DFT results

compound & space group & method & result \\
\hline
RbHClF & Pmn21 & r2SCAN & largest longitudinal piezoelectric stress coefficient 0.36 C/m²; largest transverse coefficient e31,f of a clamped film 0.33 C/m² \\
KV3O6(SeO3)(TeO3) & P63 & r2SCAN & largest longitudinal piezoelectric stress coefficient 0.20 C/m²; largest longitudinal piezoelectric strain coefficient 3.7 pC/N; largest longitudinal piezoelectric voltage coefficient 30.0 mV m/N; largest piezoelectric shear coefficient 8.1 pC/N; largest coupling of a longitudinal thickness vibration 0.6 %; largest coupling of a shear thickness vibration 0.9 % \\
samarium tantalum oxide (Sm₃TaO₇) & Amm2 & PBEsol & largest longitudinal piezoelectric stress coefficient 1.88 C/m²; largest longitudinal piezoelectric strain coefficient 18.9 pC/N; largest longitudinal piezoelectric voltage coefficient 73.1 mV m/N; largest piezoelectric shear coefficient 20.5 pC/N; hydrostatic piezoelectric coefficient 9.8 pC/N; largest coupling of a longitudinal thickness vibration 10.7 % \\
LiSSe₆SiY₃ & P6₃ & r2SCAN & largest longitudinal piezoelectric stress coefficient 1.89 C/m²; largest longitudinal piezoelectric strain coefficient 117.4 pC/N; largest longitudinal piezoelectric voltage coefficient 275.9 mV m/N; largest piezoelectric shear coefficient 129.6 pC/N; hydrostatic piezoelectric coefficient 19.2 pC/N; largest coupling of a longitudinal thickness vibration 27.3 % \\
lanthanum aluminum sulfide (La₃AlS₆) & Pnn2 & r2SCAN & largest longitudinal piezoelectric stress coefficient 1.42 C/m²; largest longitudinal piezoelectric strain coefficient 35.5 pC/N; largest longitudinal piezoelectric voltage coefficient 151.0 mV m/N; largest piezoelectric shear coefficient 42.1 pC/N; hydrostatic piezoelectric coefficient 25.9 pC/N; largest coupling of a longitudinal thickness vibration 14.9 % \\
Ac₃CuGeO₇ & P6₃ & r2SCAN & largest longitudinal piezoelectric stress coefficient 0.29 C/m²; largest longitudinal piezoelectric strain coefficient 1.6 pC/N; largest longitudinal piezoelectric voltage coefficient 10.3 mV m/N; largest piezoelectric shear coefficient 3.3 pC/N; hydrostatic piezoelectric coefficient 1.9 pC/N; largest coupling of a longitudinal thickness vibration 0.3 % \\
GeLi₂O₄Sn & Cm & PBEsol & largest longitudinal piezoelectric stress coefficient 0.65 C/m²; largest longitudinal piezoelectric strain coefficient 8.9 pC/N; largest longitudinal piezoelectric voltage coefficient 70.2 mV m/N; largest piezoelectric shear coefficient 21.2 pC/N; hydrostatic piezoelectric coefficient 3.3 pC/N; largest coupling of a longitudinal thickness vibration 3.3 % \\
CKNS & Ima2 & r2SCAN & largest longitudinal piezoelectric stress coefficient 0.24 C/m² \\
Na₂SO₄·H₂O & P1 & PBEsol & largest longitudinal piezoelectric stress coefficient 0.25 C/m²; largest longitudinal piezoelectric strain coefficient 10.7 pC/N; largest longitudinal piezoelectric voltage coefficient 227.2 mV m/N; largest piezoelectric shear coefficient 23.2 pC/N; hydrostatic piezoelectric coefficient 2.6 pC/N; largest coupling of a longitudinal thickness vibration 3.9 % \\
AlBNa₂S₄ & I4̄ & r2SCAN & largest longitudinal piezoelectric stress coefficient 0.69 C/m²; hydrostatic piezoelectric coefficient 0.0 pC/N; largest coupling of a longitudinal thickness vibration 6.7 %; largest transverse coefficient e31,f of a clamped film 1.97 C/m²; largest harvesting figure e31,f²/ε 34.2 GPa \\
BeFHO & Cc & PBEsol & largest longitudinal piezoelectric stress coefficient 0.70 C/m²; largest longitudinal piezoelectric strain coefficient 18.7 pC/N; largest longitudinal piezoelectric voltage coefficient 412.3 mV m/N; largest piezoelectric shear coefficient 33.4 pC/N; hydrostatic piezoelectric coefficient 22.8 pC/N; largest coupling of a longitudinal thickness vibration 17.1 % \\
Cl₂HgLi₂S & Cmc2₁ & PBEsol & largest longitudinal piezoelectric stress coefficient 0.82 C/m²; largest transverse coefficient e31,f of a clamped film 0.31 C/m²; largest harvesting figure e31,f²/ε 1.5 GPa \\
GeI₃K & Cc & r2SCAN+rVV10 & largest longitudinal piezoelectric stress coefficient 1.46 C/m²; largest longitudinal piezoelectric strain coefficient 129.9 pC/N; largest longitudinal piezoelectric voltage coefficient 375.7 mV m/N; largest piezoelectric shear coefficient 140.2 pC/N; hydrostatic piezoelectric coefficient 81.3 pC/N; largest coupling of a longitudinal thickness vibration 44.9 % \\
RaSrMg2Se4 & Cm & PBEsol & largest longitudinal piezoelectric stress coefficient 0.34 C/m²; hydrostatic piezoelectric coefficient 6.0 pC/N; largest coupling of a longitudinal thickness vibration 2.0 %; largest transverse coefficient e31,f of a clamped film 0.46 C/m²; largest harvesting figure e31,f²/ε 1.9 GPa \\
Ba3SrTi3GeO12 & P21 & r2SCAN & largest longitudinal piezoelectric stress coefficient 9.25 C/m²; largest longitudinal piezoelectric strain coefficient 97.0 pC/N; largest longitudinal piezoelectric voltage coefficient 56.4 mV m/N; largest piezoelectric shear coefficient 202.4 pC/N; hydrostatic piezoelectric coefficient 34.9 pC/N; largest coupling of a longitudinal thickness vibration 37.7 % \\
CaGeN₂ & I4̄2d & PBEsol & largest longitudinal piezoelectric stress coefficient 1.76 C/m²; hydrostatic piezoelectric coefficient 0.0 pC/N; largest coupling of a longitudinal thickness vibration 10.1 %; largest coupling of a shear thickness vibration 44.2 %; largest transverse coefficient e31,f of a clamped film 4.45 C/m²; largest harvesting figure e31,f²/ε 100.1 GPa \\
yttrium bismuth molybdenum oxide (YBiMoO₆) & Pca2₁ & r2SCAN & largest longitudinal piezoelectric stress coefficient 2.14 C/m²; largest longitudinal piezoelectric strain coefficient 17.9 pC/N; largest longitudinal piezoelectric voltage coefficient 75.4 mV m/N; largest piezoelectric shear coefficient 32.5 pC/N; hydrostatic piezoelectric coefficient 19.3 pC/N; largest coupling of a longitudinal thickness vibration 14.7 % \\
LaCuS2 & P3m1 & PBEsol & largest longitudinal piezoelectric stress coefficient 0.16 C/m²; largest longitudinal piezoelectric strain coefficient 4.2 pC/N; largest longitudinal piezoelectric voltage coefficient 29.9 mV m/N; largest piezoelectric shear coefficient 9.4 pC/N; hydrostatic piezoelectric coefficient 0.4 pC/N; largest coupling of a longitudinal thickness vibration 0.2 % \\
Li₂WO₄·H₂O & P1 & PBEsol & largest longitudinal piezoelectric stress coefficient 1.08 C/m²; largest coupling of a longitudinal thickness vibration 37.6 % \\
FI₂KO₅ & Pc & r2SCAN & largest longitudinal piezoelectric stress coefficient 1.74 C/m²; largest longitudinal piezoelectric strain coefficient 60.4 pC/N; largest longitudinal piezoelectric voltage coefficient 417.7 mV m/N; largest piezoelectric shear coefficient 82.3 pC/N; hydrostatic piezoelectric coefficient 31.1 pC/N; largest coupling of a longitudinal thickness vibration 34.5 % \\
O₆Se₂Ti & P2₁ & PBEsol & largest longitudinal piezoelectric stress coefficient 1.38 C/m²; largest longitudinal piezoelectric strain coefficient 52.3 pC/N; largest longitudinal piezoelectric voltage coefficient 352.8 mV m/N; largest piezoelectric shear coefficient 47.5 pC/N; hydrostatic piezoelectric coefficient 37.7 pC/N; largest coupling of a longitudinal thickness vibration 13.5 % \\
cesium calcium tin sulfide (Cs₂CaSnS₄) & I4̄2m & r2SCAN & largest longitudinal piezoelectric stress coefficient 0.34 C/m²; hydrostatic piezoelectric coefficient 0.0 pC/N; largest coupling of a longitudinal thickness vibration 6.4 %; largest coupling of a shear thickness vibration 23.9 %; largest transverse coefficient e31,f of a clamped film 0.61 C/m²; largest harvesting figure e31,f²/ε 5.3 GPa \\
Ga₂GeS₅ & Imm2 & r2SCAN & largest longitudinal piezoelectric stress coefficient 0.14 C/m²; largest longitudinal piezoelectric strain coefficient 3.3 pC/N; largest longitudinal piezoelectric voltage coefficient 39.3 mV m/N; largest piezoelectric shear coefficient 9.1 pC/N; hydrostatic piezoelectric coefficient 1.3 pC/N; largest coupling of a longitudinal thickness vibration 0.3 % \\
zirconium titanium oxide (ZrTiO₄) & Pc & r2SCAN & largest longitudinal piezoelectric stress coefficient 0.70 C/m²; largest longitudinal piezoelectric strain coefficient 3.7 pC/N; largest longitudinal piezoelectric voltage coefficient 14.2 mV m/N; largest piezoelectric shear coefficient 10.7 pC/N; hydrostatic piezoelectric coefficient 5.3 pC/N; largest coupling of a longitudinal thickness vibration 0.6 % \\
CaNH & R3m & PBEsol & largest longitudinal piezoelectric stress coefficient 1.28 C/m²; largest longitudinal piezoelectric strain coefficient 20.0 pC/N; largest longitudinal piezoelectric voltage coefficient 72.8 mV m/N; largest piezoelectric shear coefficient 40.0 pC/N; hydrostatic piezoelectric coefficient 8.7 pC/N; largest coupling of a longitudinal thickness vibration 4.7 % \\
BCl₃H₄Li₄ & Cc & PBEsol & largest longitudinal piezoelectric stress coefficient 0.33 C/m²; largest longitudinal piezoelectric strain coefficient 26.3 pC/N; largest longitudinal piezoelectric voltage coefficient 355.3 mV m/N; largest piezoelectric shear coefficient 39.1 pC/N; largest coupling of a longitudinal thickness vibration 6.1 %; largest coupling of a shear thickness vibration 16.9 % \\
F₆KSb & P312 & PBEsol & largest longitudinal piezoelectric stress coefficient 0.03 C/m²; hydrostatic piezoelectric coefficient 0.0 pC/N; largest coupling of a longitudinal thickness vibration 0.3 %; largest transverse coefficient e31,f of a clamped film 0.19 C/m²; largest harvesting figure e31,f²/ε 1.0 GPa \\
K2Dy3O(BO3)3 & Cm & PBEsol & largest longitudinal piezoelectric stress coefficient 1.86 C/m²; largest longitudinal piezoelectric strain coefficient 50.4 pC/N; largest longitudinal piezoelectric voltage coefficient 227.8 mV m/N; largest piezoelectric shear coefficient 83.1 pC/N; hydrostatic piezoelectric coefficient 15.5 pC/N; largest coupling of a longitudinal thickness vibration 21.5 % \\